Simulation summary

With rev-vdW-DF2 on r2SCAN+rVV10 geometries, we obtain for one Pb atom on free-standing monolayer 1H-MoSe2 with one Se vacancy in the upper face (remark: the same calculation in r2SCAN+rVV10 missed its lab check) an energy at the most stable site relative to an adatom on the pristine sheet of -2.20 eV and an energy change from an adatom on the pristine sheet to the transition state for crossing the sheet of 4.17 eV. With RPBE on r2SCAN+rVV10 geometries, we obtain for one In adatom on free-standing graphene with an isolated C vacancy at a biaxial tensile strain of 6% (remark: the same calculation in r2SCAN+rVV10 missed its lab check) an energy at the most stable site relative to an adatom on the pristine sheet of -1.91 eV and an energy change from an adatom on the pristine sheet to the transition state for crossing the sheet of -1.23 eV.